Q: What does MACE-MPA-0 (machine-learned potential) give for YbPdPtPb (P4/mmm) (1 + 1 superlattice)?
A: The elastic constant C44 is 34.67 GPa, the Poisson's ratio (Hill average) is 0.329, the longitudinal speed of sound in a polycrystal is 2.758 km/s, the transverse speed of sound in a polycrystal is 1.394 km/s and the elastic Debye temperature is 170.3 K.

Q: What does PET-MAD-S 1.6 (machine-learned potential) give for ordered Os4Al0.5Ga0.5 (P4/n) (2/2 SL)?
A: The bulk modulus is 321 GPa.